{"compound": "Ge", "system": "Al_Ge–Bi_Ge, lowest-energy configuration for each charge state", "method": "r2SCAN", "relaxation volume in charge state 0 [Å³]": 18.2, "formation energy sensitivity to equibiaxial tensile strain in the (001) plane for the defect with charge 0, ∂E_form/∂ε [meV/%]": -106, "rate of change of the formation energy with uniaxial-stress tensile strain along [110], q = 0, lowest value over orientations [meV/%]": -54, "strain derivative of the defect formation energy for uniaxial stress along [110] (tensile strain positive), charge state 0, maximum over defect orientations [meV/%]": -50}